Simulation summary

One impact of a neutral 25 eV Ar atom on clean α-Al2O3(0001) surface (incident along the normal, on a line that passes 0.74 Å from O 0.1 Å below the top and 1.36 Å from Al at the top, slab at 0 K) was studied in r2SCAN molecular dynamics (remark: the total energy wasn't well conserved; one trajectory, not a mean), where its peak recoil kinetic energy of any single Al atom in the slab equals 2.10 eV and its peak recoil kinetic energy of any single O atom in the slab equals 4.80 eV.